[HSE06] MnZn2As2 (space group Pmmn): calculated band-gap energy = 1.0 eV
[r2SCAN] SrMo6Se2S6 (space group R-3): calculated band-gap energy = 0.0 eV
[vdW-DF3-opt2] GeAs₂Te₄ (space group C2/m): calculated band-gap energy = 0.0 eV
[HSE06] Fe₂Ba₂O₅ (space group C2): calculated band-gap energy = 4.1 eV
[r2SCAN+rVV10] CsH2PO4 (space group P21/m): calculated band-gap energy = 6.0 eV
[HSE06] In₃Rb₂Br₉ (space group P-3m1): calculated band-gap energy = 1.8 eV
[HSE06] NbNaO₂ (space group P-6m2): calculated band-gap energy = 2.1 eV
[HSE06] AlCrO3 (space group R-3): calculated band-gap energy = 5.3 eV
[r2SCAN+rVV10] PbNaBrF₂ (space group I4mm): calculated band-gap energy = 3.8 eV
[r2SCANh] Ra2AcNbO6 (space group I4/m): calculated band-gap energy = 4.3 eV
[HSE06] LuOBr (space group Pmmn): calculated band-gap energy = 5.7 eV
[HSE06] CaHfN2 (space group I41/amd): calculated band-gap energy = 1.1 eV
[HSE06] Hg₂NaRbCl₆ (space group Pmn2₁): calculated band-gap energy = 3.4 eV
[r2SCAN+rVV10] CrMnO₄ (space group Cmcm): calculated band-gap energy = 0.0 eV
[r2SCAN] Cu₇O₄ (space group R-3m): calculated band-gap energy = 0.0 eV
[r2SCAN+U] NiKPO₄ (space group Pna2₁): calculated band-gap energy = 3.5 eV
[r2SCAN0] MgBa₂F₆ (space group I4/mmm): calculated band-gap energy = 10.2 eV
[HSE06] LaRb₃F₆ (space group P4₂/mcm): calculated band-gap energy = 7.0 eV
[r2SCAN] MnCuLa₂O₆ (space group I4/m): calculated band-gap energy = 0.0 eV
[r2SCAN] CaB4O7 (space group C2): calculated band-gap energy = 7.2 eV
[HSE06] Ar₃Rb₂K₄Te₃ (space group I4/mmm): calculated band-gap energy = 3.2 eV
[HSE06] LaAuSn (space group F-43m): calculated band-gap energy = 0.3 eV
[HSE06] LiSiBO₄ (space group I-4): calculated band-gap energy = 8.6 eV
[r2SCAN] Be₂TiScSi₂ (space group P-3m1): calculated band-gap energy = 0.0 eV
[HSE06] PbBaO₃ (space group Imma): calculated band-gap energy = 0.5 eV
[HSE06] CaKCl₃ (space group Pnma): calculated band-gap energy = 7.0 eV
[PBE] NiGdSi (space group Pnma): calculated band-gap energy = 0.0 eV
[HSE06] PrAsO4 (space group I41/a) (remark: 4f levels left out): calculated band-gap energy = 6.4 eV
[HSE06] KBe2F5 (space group I-42m): calculated band-gap energy = 9.4 eV
[r2SCAN] Ru₂Sr₃O₇F₂ (space group P2/c): calculated band-gap energy = 0.7 eV
[HSE06] TaKSe₃ (space group Cmc2₁): calculated band-gap energy = 0.4 eV
[r2SCANh] RbNbO3 (space group Pm-3m): calculated band-gap energy = 2.6 eV